1. c-indium oxide, Hf atom occupying an In lattice site complexed with interstitial O, charge 0, spin 1/2, on the In site with 6 O at a mean 2.19 Å, about C1 symmetry, nucleus: In with 6 O at 2.09 to 2.22 Å, 3.8 Å from the atom with the most spin: DD-PBE0 on HSE06 geometries (remark: this charge is never the stable one) ¹¹⁵In nuclear quadrupole coupling constant 146 MHz, Voronoi spin population of the atom 0.001 electrons